Simulation summary

crystal; symmetry; method; result
Sn₂GeF₆; No. 2; r2SCAN; "average on-site harmonic force constant for tin 159 N/m; average on-site harmonic force constant for germanium 223 N/m; average on-site harmonic force constant for fluorine 83 N/m"
Sr₃Pt₂O₆; No. 15; r2SCAN; "average on-site harmonic force constant for strontium 113 N/m; average on-site harmonic force constant for platinum 533 N/m; average on-site harmonic force constant for oxygen 186 N/m"
YMnGe; No. 62; r2SCAN; "average on-site harmonic force constant for yttrium 113 N/m; average on-site harmonic force constant for manganese 90 N/m; average on-site harmonic force constant for germanium 117 N/m"
MgCdSe₂; No. 160; r²SCAN+rVV10; "average on-site harmonic force constant for magnesium 95 N/m; average on-site harmonic force constant for cadmium 93 N/m; average on-site harmonic force constant for selenium 116 N/m"
ZrSnO4; I-4m2; r2SCAN; "average on-site harmonic force constant for zirconium 399 N/m; average on-site harmonic force constant for tin 418 N/m; average on-site harmonic force constant for oxygen 222 N/m"
Sr₅Bi₃; No. 193; r²SCAN+rVV10; "average on-site harmonic force constant for strontium 53 N/m; average on-site harmonic force constant for bismuth 65 N/m"
Rb2Sn2O3; R-3m; r2SCAN; "average on-site harmonic force constant for rubidium 36 N/m; average on-site harmonic force constant for tin 245 N/m; average on-site harmonic force constant for oxygen 142 N/m"
TlGaTe2; I4/mcm; r²SCAN+rVV10; "average on-site harmonic force constant for thallium 22 N/m; average on-site harmonic force constant for gallium 116 N/m; average on-site harmonic force constant for tellurium 86 N/m"